Calculated properties

CsPbLaO3 (P2_1/m) by r²SCAN+rVV10 -> Pb–O nearest-neighbor distance 2.22 Å, La–O nearest-neighbor distance 2.41 Å, Cs–O nearest-neighbor distance 3.02 Å
Suzuki-phase Na6MgBr8 by r²SCAN+rVV10 -> B/G 1.62, longitudinal wave speed cL 3.41 km s⁻¹, sound velocity vT (shear mode) 1.99 km s⁻¹, vm 2.21 km s⁻¹, Debye temperature 219 K, minimum lattice thermal conductivity 0.46 W/m-K
rock-salt GdBi by r²SCAN+rVV10 -> centre of gravity of the occupied Bi 6p states with respect to the Fermi energy -2.16 eV
Ba2LaNpO6 (P21/c), 237Np Mössbauer spectrum by DFT (r2SCAN) -> Np Mössbauer shift δ (w.r.t. NpAl2) -38 mm/s
Sc3Pd3Al2 (P63/mcm) by DFT (r2SCAN) -> size of the Pd NMR quadrupolar coupling CQ 152 MHz, frequency of the uppermost Pd NQR line 44.8 MHz, electric field gradient (EFG) Vzz at aluminum nuclei 0.13 ×10²¹ V/m², electric field gradient asymmetry η at the aluminum nucleus 0.00, size of the Al NMR quadrupolar coupling CQ 0.453 MHz, frequency of the uppermost Al NQR line 0.136 MHz
KNaSnS2 (C2/m) by r²SCAN+rVV10 -> calculated band-gap energy 1.84 eV
ScTa2O6 (P321) by DFT (r2SCAN) -> saturation magnetization 0.11 T, DOS spin polarization at EF 62 %
Cs2Hg3Sn2S8 (P-1), Mössbauer signal from 119Sn nuclei by r²SCAN+rVV10 -> Sn Mössbauer shift δ (w.r.t. CaSnO3 or SnO2) 1.34 mm/s, quadrupole splitting (QS) at the Sn site -0.40 mm/s, electric field gradient (EFG) Vzz at tin nuclei 4.39 ×10²¹ V/m², electric field gradient asymmetry η at the tin nucleus 0.76
Sc3AuAl3Sn2 (P-62m) by DFT (r2SCAN) -> tin 5s occupation number per atom 1.3, centre of gravity of the occupied Sn 5s states with respect to the Fermi energy -8.39 eV, tin 5p occupation number per atom 3.1, centre of gravity of the occupied Sn 5p states with respect to the Fermi energy -3.28 eV
BaSrCaAu2 (C2/m) by DFT (r2SCAN) -> atomic volume 35.8 Å³/atom
CaAuAl (P4/nmm) by DFT (r2SCAN) -> ρλ along the worst axis 42.0 ×10⁻¹⁶ Ω m²
Au6GaAl2 (C2/c) by DFT (r2SCAN) -> calculated band-gap energy 0.00 eV
DyRu2Ge2 (I4/mmm) by DFT (r2SCAN) -> stiffness coefficient c11 239 GPa, stiffness coefficient c12 117 GPa, stiffness coefficient c13 103 GPa, stiffness coefficient c33 225 GPa, stiffness coefficient c44 57.8 GPa, stiffness coefficient c66 93.8 GPa
Hf2ZrPd3 (Cmmm) by DFT (r2SCAN) -> size of the Zr NMR quadrupolar coupling CQ 6.14 MHz, frequency of the uppermost Zr NQR line 1.80 MHz
ZrTaNb2 (P4/mmm) by DFT (r2SCAN) -> zirconium 4d occupation number per atom 3.1, centre of gravity of the occupied Zr 4d states with respect to the Fermi energy -1.42 eV, tantalum 5d occupation number per atom 4.0, centre of gravity of the occupied Ta 5d states with respect to the Fermi energy -1.75 eV, niobium 4d occupation number per atom 4.3, centre of gravity of the occupied Nb 4d states with respect to the Fermi energy -1.63 eV
LaIn3Bi2 (C2/c) by r²SCAN+rVV10 -> electric field gradient (EFG) Vzz at lanthanum nuclei -4.68 ×10²¹ V/m², electric field gradient asymmetry η at the lanthanum nucleus 0.55, size of the La NMR quadrupolar coupling CQ 23.3 MHz, frequency of the uppermost La NQR line 4.83 MHz, electric field gradient (EFG) Vzz at bismuth nuclei -23.4 ×10²¹ V/m², electric field gradient asymmetry η at the bismuth nucleus 0.35
Nb6CS2 (P2_1/c) by DFT (r2SCAN) -> g(EF) 0.47 per eV per atom
C15H8F3NO2 (Cc) by r²SCAN+rVV10 shifted to the HSE06 gap -> photon energy hν at the 1 per micron onset of direct absorption 3.91 eV, calculated energy difference ΔE (absorption onset minus band gap) 0.04 eV, photon energy hν at the 10 per micron onset of direct absorption 4.73 eV, 589 nm absorption coefficient due to k-conserving transitions 0.00 per μm, photovoltaic efficiency limit of a 0.5 μm film from direct optical transitions 0.1 %
Y2AgAu (P4/mmm) by DFT (r2SCAN) -> mean net atomic charge of Y from Bader analysis 1.67 e, mean net atomic charge of Ag from Bader analysis -1.50 e, mean net atomic charge of Au from Bader analysis -1.84 e
Hf6Sn2C (Fm-3m) by DFT (r2SCAN) -> stiffness coefficient c11 177 GPa, stiffness coefficient c12 116 GPa, stiffness coefficient c44 85.5 GPa
SrMoF5 (C2/c) by r²SCAN+U -> average atomic basin volume of strontium from Bader analysis 17.5 Å³, average atomic basin volume of molybdenum from Bader analysis 12.9 Å³, average atomic basin volume of fluorine from Bader analysis 15.5 Å³
Pt2SbAs (P3m1) by DFT (r2SCAN) -> arsenic 4s occupation number per atom 1.7, centre of gravity of the occupied As 4s states with respect to the Fermi energy -11.45 eV, arsenic 4p occupation number per atom 3.4, centre of gravity of the occupied As 4p states with respect to the Fermi energy -4.00 eV
CaThSi2O7 (C2) by r²SCAN shifted to the HSE06 gap -> refractive index n (λ → ∞) 1.71, high-frequency dielectric constant 2.93, n at 589 nm 1.73, long-wavelength refractive-index anisotropy 0.037, Δn(589 nm) 0.039, Abbe number 61
Sr3Sm2UN6 (C2/m) by DFT (r2SCAN) -> U–N nearest-neighbor distance 2.24 Å, Sm–N nearest-neighbor distance 2.51 Å, Sr–N nearest-neighbor distance 2.65 Å
CrRh3Ir12 (P4/mmm) by DFT (r2SCAN) -> magnitude of ms(Cr) with SOC 2.25 Bohr magnetons
CrTa2Se6 (C2/m) by r²SCAN+rVV10 (remark: metallic, and in good metals electrons carry most of the heat) -> B/G 1.73, longitudinal wave speed cL 3.00 km s⁻¹, sound velocity vT (shear mode) 1.71 km s⁻¹, vm 1.90 km s⁻¹, Debye temperature 200 K, minimum lattice thermal conductivity 0.45 W/m-K
Zr4GaPN2 (P-6m2) by DFT (r2SCAN) -> plasma frequency 2.97 eV, Fermi velocity vF (rms) 4.14 ×10⁵ m/s, product of resistivity and mean free path 24.8 ×10⁻¹⁶ Ω m², smallest intraband plasma frequency 2.45 eV, Drude plasma energy (maximum over directions) 3.20 eV, resistivity × MFP along the best axis 21.9 ×10⁻¹⁶ Ω m²
Ti4Fe7Ge6 (Im-3m) by DFT (r2SCAN) -> ε2^inter(0.5 eV) 63, ε2^inter(0.75 eV) 51, ε2^inter(1 eV) 38, ε2^inter(1.25 eV) 32, ε2^inter(1.5 eV) 25, ε2^inter(2 eV) 21
SrSn(IO3)6 (R-3) by DFT (r2SCAN) -> atomic volume 14.5 Å³/atom
CdPtSbO6 (P-31c) by DFT (r2SCAN) -> cadmium 4d occupation number per atom 9.9, centre of gravity of the occupied Cd 4d states with respect to the Fermi energy -6.45 eV, platinum 5d occupation number per atom 7.4, centre of gravity of the occupied Pt 5d states with respect to the Fermi energy -4.21 eV, antimony 5s occupation number per atom 0.7, centre of gravity of the occupied Sb 5s states with respect to the Fermi energy -8.11 eV
fluornatrocoulsellite (Na3CaMg3AlF14) by DFT (r2SCAN) -> average atomic basin volume of sodium from Bader analysis 8.3 Å³, average atomic basin volume of calcium from Bader analysis 11.7 Å³, average atomic basin volume of magnesium from Bader analysis 4.4 Å³, average atomic basin volume of aluminum from Bader analysis 3.0 Å³, average atomic basin volume of fluorine from Bader analysis 14.7 Å³
NaSrB5O9 (P2_1/c) by DFT (r2SCAN) -> B–O nearest-neighbor distance 1.33 Å, Na–O nearest-neighbor distance 2.39 Å, Sr–O nearest-neighbor distance 2.51 Å